Compound  Case  Theory  Remark  I_IR per cell (E ⊥ surface) [km/mol]
α-cristobalite SiO2(101) slab bearing 4.9 single silanols (≡Si-OH) per square nanometer of surface  band of the symmetric N-C stretch of CH3 bonded to N (the lower in wavenumber of 2 such; one mode per cell) at the reacting site after the step Hf-O-H* + SiH(NMe2)3 → Hf-O-SiH(NMe2)2* + HNMe2 (earlier: HfCl4 binds at O-H and loses Cl as HCl, then H2O replaces the grafted group's Cl with OH, releasing HCl (three times)), cell area 1.6 nm²  r2SCAN+rVV10  not checked against measurements; the product may have lower forms  0.1